Calculated properties

We ran r2SCAN with a full core hole on an O atom (neighbours In at 2.07 Å (which has 5 O), In at 2.18 Å (6 O), In at 2.25 Å (6 O)) in a-In–Ga–Zn–O with cation ratio In:Ga:Zn = 3:1:1 (defect-free, quenched sample 4, 1 eV broadening, energy scale calibrated to ZnO's measured peak) (remark: such values missed their lab check; a learned potential made the glass) and found that its leading-edge position of the O K-edge XAS at σ<sub>abs</sub> = 0.25 Mb is 530.67 eV, its intensity-weighted mean energy of the O K-edge absorption (528–548 eV) is 537.89 eV, its X-ray absorption peak energy E<sub>p</sub> (O K edge, 1st of 2 peaks) is 532.7 eV and its O K-edge NEXAFS peak energy (2nd peak out of 2) is 537.3 eV.
We ran ωB97X-D3(BJ) on the reactant complex of the gas-phase reaction Al(CH3CH(CH3)O)(CH3)2 + Si(NH2)(OSiH3)3 → Al(CH3)2(NH2) + Si(OSiH3)3(OCH(CH3)2) (singlet; second reactant: a molecular model of an amino group on oxide; surface modeled: silicon oxynitride) and found that its Si-O internuclear distance for the bond formed in going from reactants to products is 3.04 angstrom and its Si–O Mayer BO (bond made in the reaction) is 0.00.
We ran PBE0-D3(BJ) on the gas-phase reaction Ru(C2H5)Cp(CO)2 → RuHCp(CO)2 + C2H4 (remark: a bond opens before this saddle, over an unknown barrier) and found that its absolute value of the TS imaginary frequency is 497 cm⁻¹, its d<sub>TS</sub>(C-H), breaking bond is 1.73 angstrom, its d<sub>TS</sub>(Ru-C), breaking bond is 2.153 angstrom and its Ru···H distance in the TS geometry (bond making) is 1.635 angstrom.
When a Zn atom (bonded to 4 O at 1.88 to 2.12 Å) in amorphous In-Ga-Zn oxide (In:Ga:Zn = 1:3:6) (defect-free, quenched sample 2) is calculated with HSE06 on r2SCAN geometries (remark: such values missed their lab check; a learned potential made the glass; the sign means little, as η is near 1), the ⁶⁷Zn quadrupolar coupling constant C_Q is -28.5 MHz.
When the (401) boundary between rutile TiO<sub>2</sub> grains tilted symmetrically about [010] is calculated with PBEsol (remark: not checked against measurements; may depend on the cell's size; a lower structure may exist; the boundary is a wide layer), the grain boundary formation energy is 0.960 J/m^2.
We ran HSE06 on Au on Ga's site in zinc-blende GaAs [F-43m] and found that its r<sub>min</sub>(Au–As), charge state q = 0 is 2.47 angstrom, its off-center displacement of Au (charge state 0) is 0.05 angstrom, its r<sub>min</sub>(Au–As), charge state q = -2 is 2.45 angstrom and its off-center displacement of Au (charge state -2) is 0.08 angstrom.
We ran scalar-relativistic r2SCAN on an isolated pair of neutral Mg and Y atoms (lowest electronic state found, positive if the Y end is positive) and found that its μ at 3 Å separation is 0.12 D.
We ran harmonic transition-state theory on optB88-vdW//rev-vdW-DF2 on the reaction TiI4* + Al* → TiI3* + AlI* on Al-terminated γ-TiAl(110) (remark: the same calculation in rev-vdW-DF2 missed its lab check on barriers; DFT didn't follow the whole path) and found that its log10(k<sub>rev</sub>/s⁻¹) at 300 °C, per site at unit coverages is -6.6.
When B on Ga's site in ZnInGaO4 [R3m] (ordered model, neutral) is calculated with PBEsol (remark: its small supercell probably lowers the symmetry), the on-site force constant of B along the softest direction is 19.2 eV/Å², the middle eigenvalue of the on-site force-constant matrix of B is 19.2 eV/Å² and the B self-force constant along the stiffest principal axis is 23.3 eV/Å².
We ran r2SCAN on a periodically ordered alloy containing 1 Sn_Al per 8 Al lattice sites in aluminum nitride [P6<sub>3</sub>mc] (wurtzite structure, neutral Al7SnN8 cell of symmetry P3m1, in shear on (10-10) along [-12-10], other stresses relaxed) (remark: run without spin, though a magnetic state lies lower at the highest stress) and found that its strain perpendicular to the slip plane at a shear strain of 17.5% is 2.3 %, its strain perpendicular to the slip plane at a shear strain of 21% is 3.0 %, its strain perpendicular to the slip plane at a shear strain of 24.5% is 3.6 %, its strain perpendicular to the slip plane at a shear strain of 26.2% is 3.9 % and its strain perpendicular to the slip plane at a shear strain of 28% is 4.1 %.
When a defect pair of a N-on-O substitution and an Al-on-Hf substitution (N<sub>O</sub>–Al<sub>Hf</sub>) in monoclinic hafnium oxide (charge +1, spin 1/2, on the O site with 3 Hf at a mean 2.08 Å, about C1 symmetry, nucleus: Hf with 6 O at 2.06 to 2.24 Å and 1 N at 2.14 Å, 2.14 Å from the atom with the most spin) is calculated with PBEsol on HSE06 geometries (remark: this charge is never the stable one), the ∫(ρ↑ − ρ↓) dV over the atom's Voronoi cell is -0.005 electrons.
When the reaction MoCl5 → MoCl4* + Cl* at a full inhibitor layer of butylphosphonic acid (bound by BuPO3H2 → PC4H10O3* + ½ H2; 5.7 per nm²) on bare Ru(0001) (1.57 nm² cell) is calculated with optB88-vdW//r2SCAN+rVV10 (remark: not checked against measurements; from a constrained structure, not a true saddle; the adsorbed precursor is ionized, so this holds only at about one per cell; the inhibitors move aside, over an unknown barrier; the reference layer relaxed to a lower form), the activation barrier from the adsorbed state is 5.97 eV.
When the first transition state in the aqueous cleavage of the Si-Si bond of SiH2(OH)-SiH2BH3⁻ (a cluster model of boron-doped silicon) by HF (3 further explicit waters, etchant at 1 mol/L, associative path; at this point: Si-F forms and 2 H transfers) is calculated with ωB97M-V/SMD//B3LYP-D4, the Si-Si WBO (bond to leaving group) is 0.96, the IAO partial charge of the central Si is 0.82 e, the IAO charge on the leaving Si is 0.30 e and the forming-bond Si–F Wiberg index is 0.21.
When the antipolar Pbca phase of ZrO<sub>2</sub> with Mg substituted on 3.12% of the cation sites and 1.56% of the O sites vacant for charge compensation (clamped to the polar phase's (111) plane at -2% biaxial strain, in its own lowest orientation, one quasi-random Zr31MgO63 cell) is calculated with LDA (remark: not checked against measurements), the shortest pseudocubic lattice parameter is 4.961 angstrom, the intermediate pseudo-cubic cell parameter is 5.010 angstrom and the max(a<sub>pc</sub>, b<sub>pc</sub>, c<sub>pc</sub>) is 5.166 angstrom.
When the aqueous half-reaction [RuF2(H2O)4]²⁺ + e⁻ ⇌ [RuF2(H2O)4]⁺ is calculated with PBE0-D3(BJ)/SMD//B3LYP-D4 with 12 explicit outer waters (remark: the method's mean absolute error on like measurements is 0.19 V; a structure keeps a stray imaginary mode), the standard electrode potential vs SHE is 1.20 V.
We ran r2SCAN+rVV10//rev-vdW-DF2 on the reaction Pt(MeCp)(CH3)3(g) + SiH4(g) → PtSi(s) + cyclo[C(CH2)CHCHCHCH](g) + 3/2 C2H4(g) + 4 H2(g) (remark: this method missed its lab check, putting depositions too far uphill) and found that its electronic contribution to the reaction energy is 0.42 eV, its ΔG at 200 °C with each gas at 1 bar is -2.73 eV, its ΔG at 300 °C with each gas at 1 bar is -3.28 eV and its ΔG at 400 °C with each gas at 1 bar is -3.83 eV.
When the reaction Al(C2H5)3F* + IrF5* → Al(C2H5)2F* + Ir(C2H5)F5* on Al/Ir-terminated IrAl(110) is calculated with RPBE//rev-vdW-DF2 (remark: this method puts whole depositions too far uphill; a bond is so stretched that an adsorbate may be little more than its pieces), the surface reaction energy ΔE, each adsorbate in its own cell is -0.34 eV.
When wurtzite GaN containing 33.3 at.% yttrium relative to total cations ((0001) film at +2% biaxial strain, one quasi-random Ga32Y16N48 cell) is calculated with LDA (remark: not checked against measurements), the a-axis length is 3.434 angstrom and the c is 5.128 angstrom.
When the bimolecular gas-phase insertion step SiCl<sub>2</sub> + HfI<sub>4</sub> → Hf(SiCl<sub>2</sub>I)I<sub>3</sub> is calculated with collision-limit rate theory on r2SCAN-D4//ωB97X-D3(BJ) (remark: the same calculation in ωB97M-V missed its lab check on rates; no saddle was found, and the real rate may be far lower; may be far slower at low pressure; the bond is only partly broken in the product), the log10 k<sub>∞</sub> at 100 °C (upper limit, k<sub>∞</sub> in cm³ molecule⁻¹ s⁻¹) is -9.6, the log10 k<sub>∞</sub> at 200 °C (upper limit, k<sub>∞</sub> in cm³ molecule⁻¹ s⁻¹) is -9.6, the log10 k<sub>∞</sub> at 300 °C (upper limit, k<sub>∞</sub> in cm³ molecule⁻¹ s⁻¹) is -9.6 and the log10 k<sub>∞</sub> at 400 °C (upper limit, k<sub>∞</sub> in cm³ molecule⁻¹ s⁻¹) is -9.8.
We ran HSE06 on P on Si's site next to a vacancy of N in beta-Si3N4 [P63/m] (charge -1, spin 1/2, on the N site with 3 Si at a mean 1.74 Å, about C1 symmetry, nucleus: P with 3 N at 1.74 to 1.78 Å, part of the defect and with the most spin) (remark: this charge is never the stable one) and found that its ∫(ρ↑ − ρ↓) dV over the atom's Voronoi cell is 0.223 electrons, its s contribution to the site's PAW-sphere spin magnetisation is -0.006 electrons, its N<sub>p</sub>↑ − N<sub>p</sub>↓ in the atom's PAW sphere is 0.055 electrons and its N<sub>d</sub>↑ − N<sub>d</sub>↓ in the atom's PAW sphere is 0.045 electrons.
We ran r2SCAN+rVV10 on a single Ir adatom on bare TiN(111), ending in Ti (remark: this method missed its lab check on barriers; the program warned about an electronic state; the slab's magnetism may be an artefact) and found that its minimum activation energy for surface diffusion by hopping is 0.346 eV.
We ran r2SCAN on HfO<sub>2</sub> in the tetragonal P42/nmc phase with 12.5% indium and 12.5% tantalum substitution on the cation sublattice (stress-free, one quasi-random Hf24In4Ta4O64 cell) (remark: the same calculation in r2SCAN+rVV10 missed its lab check; the tetragonal cell is distorted, and is tetragonal only on average) and found that its energy difference from the polar Pca2_1 phase, E − E(Pca2_1) is 54.4 meV per formula unit.
We ran r2SCAN-D4//ωB97X-D3(BJ) on the gas-phase dissociative electron attachment e⁻ + ZnMeBr → ZnMe⁻ + Br (remark: not checked against measurements) and found that its thermodynamic threshold energy at 0 K is 3.40 eV.
When the reaction [C2H5O]* + HfCl4 → Cl* + [C2H5O]HfCl3 at a full inhibitor layer of ethanol (bound by EtOH + OH* → C2H5O* + H2O; 5.4 per nm²) on OH-terminated amorphous Al<sub>2</sub>O<sub>3</sub> (7.2 OH nm⁻²) (1.11 nm² cell, gas at 10 Pa) is calculated with transition-state theory on HSE06-D3(BJ)//r2SCAN+rVV10 (remark: not checked against measurements; from a constrained structure, not a true saddle; one patch of a glass that a learned potential made; the slab has a lower form; with estimated vibrations), the Arrhenius parameter E<sub>a</sub> for the rate constant from the adsorbed state at 250 °C is 0.53 eV, the log10 of the rate constant from the adsorbed state in s⁻¹ at 250 °C is 8.0 and the log10 of the reaction probability per surface collision at 250 °C is -0.3.
We ran ωB97M-V//r2SCAN+rVV10 on the reaction Hf* + CO(g) → Hf(CO)* at a top Hf atom (originally bonded to 6 F) on HfF<sub>4</sub> (100) surface (1.52 nm² cell) (remark: not checked against measurements) and found that its reaction energy of the ligand's uptake is -0.49 eV.
We ran PBE0-D3(BJ) on gaseous WOF4(NMe3) and found that its d_W-O (central atom-ligand bond) is 1.677 angstrom, its d_W-F (central atom-ligand bond) is 1.859 angstrom, its d_W-N (central atom-ligand bond) is 2.500 angstrom, its IAO charge on the central W is 2.24 e and its central-atom W charge from Bader charge analysis is 3.29 e.
We ran ωB97X-D3(BJ) on the gas-phase reaction MoOCl4 + B(OH)(OSiH3)2 → Mo(OB(OSiH3)2)(OH)Cl4 (second reactant: a molecular model of boron's hydroxyl; surface modeled: silica) and found that its q(Mo) (Hirshfeld, reactant 1) is 0.82 e, its length of the reacting H–O bond in the second reactant is 0.96 angstrom and its MBO(H–O) for the reacting bond in the second reactant is 0.91.
We ran B2GP-PLYP-D3(BJ)//ωB97X-D3(BJ) on gaseous ZrMeCl (name: chloro(methyl)zirconium) (remark: not checked against measurements; spin-contaminated) and found that its VDE (anion) is 1.04 eV.
When the gas-phase reaction Ru(EtCp)(dmpd) → Ru(EtCp) + dmpd (dmpd: 2,4-dimethylpentadienyl) is calculated with CCSD(T)//PBE0-D3(BJ) (remark: not checked against measurements), the DH_298 (bond dissociation enthalpy) is 541.7 kJ/mol.
When a Si atom (in C2H6NSi; bonded to H, N and C, and to O of the surface) of the adsorbed product of the step O-SiH(NMe2)2* → O-SiH(NMeCH2)* + HNMe2 (earlier: SiH(NMe2)3 binds at O-H and loses NMe2 as HNMe2) on α-cristobalite SiO2(101) with 4.9 single silanols per nm² (coverage 0.61 per nm²) is calculated with r2SCAN+rVV10 (remark: the product may have lower forms), the Si–H bond length is 1.47 angstrom, the Si–N bond length is 1.72 angstrom, the Si–C bond length is 1.82 angstrom, the interatomic distance of the Si-O bond (adsorbate to substrate) is 1.60 angstrom and the height h above the top non-H atom of the adsorbate-free slab is 1.4 angstrom.
When C at the asymmetric 33.6° grain boundary (-2 -13 5)/(-3 -3 2) (Σ33) in bcc Mo (lowest arrangement found, 1.43 solute atoms per nm²) is calculated with PBEsol (remark: not checked against measurements), the segregation energy from its most stable site in bulk Mo, mean per solute atom (negative if bound) is -2.41 eV.
When an As atom (bonded to 3 Cl) of gaseous arsenic trichloride (AsCl3) (isolated molecule) is calculated with r2SCAN ΔSCF on r2SCAN+rVV10 geometries (remark: its lab check passed, but lacked some of these elements), the As 3d5/2 BE shift from As with 3 bonded H neighbors in AsH<sub>3</sub> vapor is 2.53 eV, the initial-state contribution to the As 3d5/2 core-level shift relative to As bonded to 3 H in gas-phase AsH<sub>3</sub> is 3.26 eV and the As 3d5/2 BE shift due to final-state effects, referenced to As with 3 bonded H neighbors in AsH<sub>3</sub> vapor is -0.73 eV.